## tsumoite (BiTe), (0001)-oriented surface
vdW-DF-cx results
surface energy: 0.2 J/m^2

## Cs4MgF6 [R-3c], (21-31) surface
r2SCAN+rVV10 results
surface energy: 0.4 J/m^2

## (001) Pd2Ta surface [Immm, No. 71]
DFT-r2SCAN results
surface energy: 2.1 J/m^2

## (010) Ba2Ge3Pd surface [Fmmm, No. 69]
DFT-r2SCAN results
surface energy: 0.9 J/m^2

## (01-12) HfO3Zn surface [R3c, No. 161]
DFT-r2SCAN results
remark: may be polar
surface energy: 1.6 J/m^2

## (102) LaOSn surface [P4/nmm, No. 129]
r2SCAN+rVV10 results
surface energy: 0.9 J/m^2

## (001) Co3Pb5Si surface [C2/m, No. 12]
DFT-r2SCAN results
remark: perhaps lowered by a distortion
surface energy: 0.6 J/m^2

## (001) Ba6Ga2O surface [P21/c, No. 14]
DFT-r2SCAN results
surface energy: 0.4 J/m^2

## NaNdO2 [I41/amd], (100) surface
DFT-r2SCAN results
surface energy: 0.8 J/m^2

## (20-21) AlCMo2 MAX phase surface [P63/mmc, No. 194]
DFT-r2SCAN results
surface energy: 2.1 J/m^2

## (111) AlGeMn6 surface [C2/m, No. 12]
DFT-r2SCAN results
surface energy: 1.7 J/m^2

## (001) S3SbSc surface [P21/m, No. 11]
r2SCAN+rVV10 results
surface energy: 0.1 J/m^2

## (021) BiBr48Sb15 surface [Cm, No. 8]
r2SCAN+rVV10 results
surface energy: 0.2 J/m^2

## (01-11) Bi2CuNi surface [P-3m1, No. 164], no spin
DFT-r2SCAN results
surface energy: 0.7 J/m^2

## (112) MoSiZr surface [Pnma, No. 62]
DFT (LDA) results
surface energy: 2.6 J/m^2

## (100) orthorhombic GdNiO3 surface
DFT-r2SCAN results
surface energy: 1.4 J/m^2

## (111) beta-AlCo surface
DFT-r2SCAN results
surface energy: 2.6 J/m^2

## Sr2InTaO6 [P21/c], (10-1) surface
DFT-r2SCAN results
surface energy: 1.4 J/m^2

## (310) AlGa15Se32Te8 surface [I-4, No. 82]
DFT-r2SCAN results
surface energy: 0.3 J/m^2

## (01-2) Cu5O10V2 surface [P-1, No. 2]
r2SCAN+U+rVV10 results
remark: perhaps lowered by a distortion
surface energy: 0.9 J/m^2

## (023) Hf2N4Zr surface [Cmcm, No. 63]
DFT-r2SCAN results
surface energy: 1.7 J/m^2

## (100) NaPrTe2 surface [Fd-3m, No. 227]
r2SCAN+rVV10 results
surface energy: 0.4 J/m^2

## CaCu9Si2 [I41/amd], (301) surface
DFT-r2SCAN results
surface energy: 1.5 J/m^2

## (104) Ag2Sn2Sr surface [I4/mmm, No. 139]
r2SCAN+rVV10 results
surface energy: 0.9 J/m^2